DFT results

fcc Rh(111) / 7 atomic planes of N-terminated WC-type TaN(0001) / fcc Rh(111) junction, layers given from bottom to top, coincidence supercell of 16:13:16 surface cells, strain ≤ 1%, close-packed directions rotated by 14° then 14° from one crystal to the next, leads in twin orientation / PBEsol + Landauer transport (remark: the same calculation in r2SCAN missed its lab check on sharp joins of pure metals; an idealized interface) / RA 8.14 fΩ m² / 1 − T̄ (T̄ = mean electron transmission probability) 94.8 % / Landauer conductance per unit area 0.1164 ×10¹⁵ S/m²
junction of two fcc Rh(111) electrodes with 3.6 B atoms per nm² between them, stacking from bottom to top, close-packed rows parallel, leads aligned / PBEsol + Landauer transport (remark: the same calculation in r2SCAN missed its lab check on sharp joins of pure metals; an idealized interface) / RA 0.127 fΩ m² / 1 − T̄ (T̄ = mean electron transmission probability) 21.6 % / Landauer conductance per unit area 1.699 ×10¹⁵ S/m²
Σ3 (112)[1-10] symmetric tilt grain boundary in CsCl-type NiAl / LAK + Landauer transport (remark: the same calculation in r2SCAN missed its lab check on pure metals' clean boundaries) / RA 0.305 fΩ m² / 1 − T̄ (T̄ = mean electron transmission probability) 24.2 % / Landauer conductance per unit area 0.7926 ×10¹⁵ S/m²
Σ7 (321)[-111] symmetric tilt grain boundary in fcc Ir / LAK + Landauer transport (remark: the same calculation in r2SCAN missed its lab check) / RA 0.819 fΩ m² / 1 − T̄ (T̄ = mean electron transmission probability) 61.8 % / Landauer conductance per unit area 0.7541 ×10¹⁵ S/m²
the Σ49 (853)[-111] symmetric tilt grain boundary in fcc Cu / PBEsol + Landauer transport (remark: the same calculation in r2SCAN missed its lab check) / RA 0.163 fΩ m² / 1 − T̄ (T̄ = mean electron transmission probability) 15.7 % / Landauer conductance per unit area 0.9602 ×10¹⁵ S/m²
asymmetric 52.2° grain boundary (3 -4 0)/(2 -11 10) (Σ75) in CsCl-type RhAl / LAK + Landauer transport (remark: the same calculation in r2SCAN missed its lab check on pure metals' clean boundaries) / RA 5.91 fΩ m² / mean electron reflectance with the (3 -4 0) grain as the incident side 70.6 % / mean electron reflectance with the (2 -11 10) grain as the incident side 70.4 % / Landauer conductance per unit area 0.1194 ×10¹⁵ S/m²
asymmetric 61.9° grain boundary (1 -5 5)/(-7 -1 1) (Σ17) in CsCl-type ScAl / LAK + Landauer transport (remark: the same calculation in r2SCAN missed its lab check on pure metals' clean boundaries; a lower structure may exist; may depend on the cell's size; may not be converged) / RA 3.84 fΩ m² / mean electron reflectance with the (1 -5 5) grain as the incident side 59.1 % / mean electron reflectance with the (-7 -1 1) grain as the incident side 58.7 % / Landauer conductance per unit area 0.1533 ×10¹⁵ S/m²
Σ51 (117)[1-10] symmetric tilt grain boundary in bcc W / r2SCAN + Landauer transport (remark: this method missed its lab check; may not be converged) / RA 1.09 fΩ m² / 1 − T̄ (T̄ = mean electron transmission probability) 48.8 % / Landauer conductance per unit area 0.4496 ×10¹⁵ S/m²
the L12 Al3Sc(111) / 3.5 Cl atoms per nm² / L12 Al3Sc(111) junction, listed from the bottom up, close-packed rows parallel, the two leads aligned / PBEsol + Landauer transport (remark: the same calculation in r2SCAN missed its lab check on sharp joins of pure metals; an idealized interface) / RA 1.50 fΩ m² / 1 − T̄ (T̄ = mean electron transmission probability) 44.8 % / Landauer conductance per unit area 0.2987 ×10¹⁵ S/m²
Σ57 (774)[1-10] symmetric tilt grain boundary in bcc Ta / LAK + Landauer transport (remark: the same calculation in r2SCAN missed its lab check) / RA 0.753 fΩ m² / 1 − T̄ (T̄ = mean electron transmission probability) 55.2 % / Landauer conductance per unit area 0.7330 ×10¹⁵ S/m²
hcp Ti(0001)/CsCl-type RuAl(110) interface, written bottom/top, 10:6 surface unit cells matched, mismatch strain up to 0.8%, each crystal twisted by 19° from the previous one (close-packed rows) / PBEsol + Landauer transport (remark: the same calculation in r2SCAN missed its lab check on sharp joins of pure metals; an idealized interface; may not be converged) / RA 3.34 fΩ m² / mean electron reflectance for upward incidence from the lower Ti 67.9 % / mean interface reflection probability for electrons from the upper RuAl 83.4 % / Landauer conductance per unit area 0.2264 ×10¹⁵ S/m²
Σ7 (111) twist grain boundary in fcc Ag / r2SCAN + Landauer transport (remark: this method missed its lab check) / RA 0.0883 fΩ m² / 1 − T̄ (T̄ = mean electron transmission probability) 7.10 % / Landauer conductance per unit area 0.8043 ×10¹⁵ S/m²
Ta (bcc)/Cu (fcc) heterojunction with (110)/(111) interface planes, mean of 3 small samples, listed from the bottom up, matched at 10:14 surface cells, strained by up to 1.6%, each crystal's close-packed rows turned from the last one's by 9°, with about 25% of the atoms exchanged at random between the two interfacial planes / r2SCAN + Landauer transport (remark: this method missed its lab check on sharp joins of pure metals; the mixing is imposed, and needn't be stable) / RA 1.08 fΩ m²
the Σ43 (335)[1-10] symmetric tilt grain boundary in bcc Mo / r2SCAN + Landauer transport (remark: this method missed its lab check; may not be converged) / RA 0.699 fΩ m² / 1 − T̄ (T̄ = mean electron transmission probability) 45.7 % / Landauer conductance per unit area 0.6533 ×10¹⁵ S/m²
a fault with a vector of about [0.67 -0.33 0.16], which began as the Al-rich antiphase boundary on (1 1 1) with displacement vector 1/2[1 -1 1] in CsCl-type IrAl / PBEsol + Landauer transport (remark: the same calculation in r2SCAN missed its lab check on pure metals' clean boundaries; it slid to another displacement vector as it relaxed; may not be converged) / RA 4.77 fΩ m² / 1 − T̄ (T̄ = mean electron transmission probability) 60.9 % / Landauer conductance per unit area 0.1278 ×10¹⁵ S/m²
3.2 C atoms per nm² between two CsCl-type RuAl(110) crystals, written bottom/top, parallel close-packed rows / PBEsol + Landauer transport (remark: the same calculation in r2SCAN missed its lab check on sharp joins of pure metals; an idealized interface; a lower structure may exist) / RA 0.442 fΩ m² / 1 − T̄ (T̄ = mean electron transmission probability) 37.6 % / Landauer conductance per unit area 0.8511 ×10¹⁵ S/m²